Computed values

ScZr3S6 (C2/m) was studied in r2SCAN, from the optical spectrum, where its plasma energy of the free electrons equals 3.86 eV.

CaCuSi (P63/mmc) was studied in r2SCAN+rVV10, from the optical spectrum, where its plasma energy of the free electrons equals 5.18 eV.

Within PBEsol, from the optical spectrum, Y6NiCu5Si6 (P-62m) (wavelength: 633, thickness: 10) is found to have a plasma energy of the free electrons of 2.71 eV.

Cs4Te2Cl3 (I4/mmm) was studied in r2SCAN+rVV10, from the optical spectrum, where its plasma energy of the free electrons equals 3.94 eV.

Ca2Pd2Ge (Fdd2) was studied in r2SCAN, from the optical spectrum, where its plasma energy of the free electrons equals 1.90 eV.

Within PBE, from the optical spectrum, MgPt4Al4 (R-3m) (wavelength: 633, thickness: 10) is found to have a plasma energy of the free electrons of 5.46 eV.

Within r2SCAN+rVV10, from the optical spectrum, SrMg2Sn2 (P4/nmm) (wavelength: 633, thickness: 10) is found to have a plasma energy of the free electrons of 4.36 eV.

Within r2SCAN, from the optical spectrum, BaTaO3 (Pm-3m) (wavelength: 496, thickness: 200) is found to have a plasma energy of the free electrons of 4.84 eV.

Within r2SCAN+rVV10, from the optical spectrum, Y2GaS2 (P4/nmm) is found to have a plasma energy of the free electrons of 4.90 eV.

Within r2SCAN+rVV10, from the optical spectrum, YIr2Si2 (I4/mmm) is found to have a plasma energy of the free electrons of 4.50 eV.

PtSi2 (Fm-3m) was studied in r2SCAN, from the optical spectrum, where its plasma energy of the free electrons equals 5.09 eV.

Within r2SCAN, from the optical spectrum, TiNbC (R3m) is found to have a plasma energy of the free electrons of 4.43 eV.